| Formula | System | Theory | Remark | Energy change on moving the solute from a substitutional site in bulk IrAl to the most stable segregation site [eV] |
|---|---|---|---|---|
| Ta→Al substitution (Ta in place of Al) at the Σ3 (111)[1-10] symmetric tilt GB in CsCl-structure IrAl | 0.62 nm² per solute atom | r²SCAN | not checked against measurements | -2.34 |